First-principles data

hydroxylated (0001) surface of α-Al2O3 with a bridging OH density of 15.3 nm⁻², surface O atom (bonded to 2 Al, and to Si of the adsorbate; 0.1 Å above the adsorbate-free surface's top heavy atom; one of 2 alike) beside the adsorbed product of the step O-H* + O-SiHCl2* → (O)2SiHCl* + HCl (earlier: SiHCl3 binds at O-H and loses Cl as HCl), at a coverage of 0.73/nm² / r²SCAN+rVV10 (remark: the product may have lower forms) / minimum O–Al bond length 1.82 Å / largest bond length d(O–Al) 2.06 Å / O–Si bond length to the adsorbate 1.62 Å